## Cu2RhTi (No. 139)
r²SCAN+rVV10 results
formation enthalpy: -0.4 eV atom⁻¹

## Ni2TiMg (No. 225)
r²SCAN-L results
formation enthalpy: -0.3 eV atom⁻¹

## Hf2WO6 (No. 5)
BLYP results
remark: doubtful: it includes the strain energy of another functional's geometry
formation enthalpy: -2.9 eV atom⁻¹

## AlSrSi2 (No. 164)
DFT-LDA results
remark: doubtful: it includes the strain energy of another functional's geometry
formation enthalpy: -0.3 eV atom⁻¹

## ZrLa2MgO6 (No. 148)
SCAN results
formation enthalpy: -3.7 eV atom⁻¹

## Cu2LaCaAs2 (No. 164)
WC results
remark: doubtful: it includes the strain energy of another functional's geometry
formation enthalpy: -0.9 eV atom⁻¹

## RhCuScSi2 (No. 119)
rSCAN results
formation enthalpy: -0.8 eV atom⁻¹

## Sc4NO3 (No. 221)
TPSS results
formation enthalpy: -2.8 eV atom⁻¹

## K2NaAs (F-43m)
DFT-LDA results
formation enthalpy: -0.5 eV atom⁻¹

## Sn4MgSe5 (No. 166)
SCAN+rVV10 results
formation enthalpy: -0.5 eV atom⁻¹

## ZrTa5C3 (No. 156)
HSE06 hybrid DFT results
remark: doubtful: it includes the strain energy of another functional's geometry
formation enthalpy: -0.7 eV atom⁻¹

## Al4Zn2La2SiGe (No. 38)
DFT (PBEsol) results
formation enthalpy: -0.5 eV atom⁻¹

## GdTeCl (No. 129)
DFT (PBEsol) results
formation enthalpy: -1.9 eV atom⁻¹

## La3Sb2Te (P-3m1)
r²SCAN+SOC results
formation enthalpy: -1.7 eV atom⁻¹

## Ga2S2Te (No. 109)
r²SCAN+D3(BJ) results
remark: doubtful: it includes the strain energy of another functional's geometry
formation enthalpy: -0.7 eV atom⁻¹

## SnZnSb2 (No. 122)
SevenNet-l3i5 (machine-learned potential) results
formation enthalpy: -0.1 eV atom⁻¹